First-principles data

Crystal	Space group	System	Theory	Result
1T-platinum diselenide	No. 164	-3% biaxial strain in the (0001) plane, other dimensions held	r²SCAN	density of states within about 0.2 eV of the Fermi energy 0.201 states/eV per atom; mean carrier speed at the Fermi energy 4.897 10⁵ m/s
Zr3Mo3Bi2	R32	-	WC	density of states within about 0.2 eV of the Fermi energy 0.633 states/eV per atom
SrHfRu₄Si₄	No. 12	-0.8% biaxial strain in the (010) plane	r²SCAN	density of states within about 0.2 eV of the Fermi energy 0.439 states/eV per atom
yttrium monotelluride (YTe)	No. 194	-	PBEsol	density of states within about 0.2 eV of the Fermi energy 0.731 states/eV per atom; mean carrier speed at the Fermi energy 3.959 10⁵ m/s
Nd₃Tl	No. 221	-	PBE	density of states within about 0.2 eV of the Fermi energy 3.458 states/eV per atom; mean carrier speed at the Fermi energy 0.982 10⁵ m/s; spin polarization near EF 72.60 %; maximum site-projected spin moment 3.313 μB
NiAs-type molybdenum mononitride	-	+2.25% shear strain between [1-100] and [11-20]	SCAN	density of states within about 0.2 eV of the Fermi energy 0.446 states/eV per atom; mean carrier speed at the Fermi energy 7.385 10⁵ m/s
Ag₅CuSn₂	No. 25	-3% biaxial strain in the (010) plane	vdW-DF-cx	density of states within about 0.2 eV of the Fermi energy 0.263 states/eV per atom; average of the two in-plane principal stresses (tension taken as positive) -3.343 GPa
RhPtAl₂	No. 123	-2.25% biaxial strain in the (001) plane	PBE	density of states within about 0.2 eV of the Fermi energy 0.546 states/eV per atom; mean carrier speed at the Fermi energy 4.652 10⁵ m/s; strain energy per atom 10.30 meV per atom; average of the two in-plane principal stresses (tension taken as positive) -1.284 GPa
Zr₂MoN₃	No. 164	-2% biaxial strain in the (0001) plane	PBEsol	density of states within about 0.2 eV of the Fermi energy 0.452 states/eV per atom; strain energy per atom 9.906 meV per atom; average of the two in-plane principal stresses (tension taken as positive) -7.330 GPa
cubic Laves phase ZrV₂	-	-3.6% biaxial strain in the (001) plane, other dimensions held	LDA+SOC	density of states within about 0.2 eV of the Fermi energy 1.674 states/eV per atom
Ca2In3As3	P4mm	-	PBEsol	density of states within about 0.2 eV of the Fermi energy 0.283 states/eV per atom
VMoH	No. 8	on the lattice of TiMoH	r²SCAN	density of states within about 0.2 eV of the Fermi energy 0.479 states/eV per atom; mean carrier speed at the Fermi energy 4.282 10⁵ m/s
Fe2Co5Pd3	P3m1	-	PBEsol	density of states within about 0.2 eV of the Fermi energy 1.180 states/eV per atom; spin polarization near EF -60.23 %; maximum site-projected spin moment 2.484 μB
ordered W₀.₅Mo₀.₅PBr	No. 187	at 0.5 GPa	r2SCAN+rVV10	density of states within about 0.2 eV of the Fermi energy 0.987 states/eV per atom
ordered Zr₀.₆Ti₀.₄N	No. 139	-	PBE	density of states within about 0.2 eV of the Fermi energy 0.395 states/eV per atom
La₂MnFeO₆	No. 148	-	PBE	density of states within about 0.2 eV of the Fermi energy 0.331 states/eV per atom; spin polarization near EF -99.93 %; maximum site-projected spin moment 3.456 μB
Ni₆SiS₂	No. 107	-	PBE	density of states within about 0.2 eV of the Fermi energy 0.566 states/eV per atom
NiGeS₂	No. 164	on the lattice of NiPtS2	PBEsol	density of states within about 0.2 eV of the Fermi energy 0.596 states/eV per atom; mean carrier speed at the Fermi energy 4.608 10⁵ m/s
MnTa	No. 65	-	r²SCAN	density of states within about 0.2 eV of the Fermi energy 0.945 states/eV per atom; mean carrier speed at the Fermi energy 4.844 10⁵ m/s; spin polarization near EF 6.73 %; maximum site-projected spin moment 1.585 μB
WCrCN	No. 119	-	PBEsol	density of states within about 0.2 eV of the Fermi energy 0.646 states/eV per atom; spin polarization near EF 21.32 %; maximum site-projected spin moment 1.771 μB
HfWC₂	No. 166	+2.4% biaxial strain in the (11-20) plane	PBE	density of states within about 0.2 eV of the Fermi energy 0.289 states/eV per atom; mean carrier speed at the Fermi energy 5.867 10⁵ m/s; strain energy per atom 24.61 meV per atom; average of the two in-plane principal stresses (tension taken as positive) 14.06 GPa
CeMg2Si2-type BaPd₂As₂	-	-	r²SCAN	density of states within about 0.2 eV of the Fermi energy 0.322 states/eV per atom
SrCoNO₂	No. 123	-	PBEsol	density of states within about 0.2 eV of the Fermi energy 0.744 states/eV per atom
In₂GaAs₂Sb	No. 156	+5.4% shear strain between [1-100] and [0001]	LDA	density of states within about 0.2 eV of the Fermi energy 0.073 states/eV per atom